Computed values

substitutional In at the Mo site 0.1 Å below the Mo/Si-terminated (110) surface of tetragonal MoSi2, In relaxes off the site by rev-vdW-DF2 → perpendicular height of indium measured from the outermost atoms of the clean surface 1.12 Å, shift of In from its lattice site 1.22 Å, distance between In and the closest Si atom 2.93 Å, In Bader charge 0.35 e, largest shift in a host atom's position 0.10 Å